Calculated properties

wurtzite ZnTe (space group P63mc) by DFT-r2SCAN -> formation energy -0.6 eV per atom; vs observed: ZnTe (F-43m): formation enthalpy = -119.3 kJ/mol (298 K)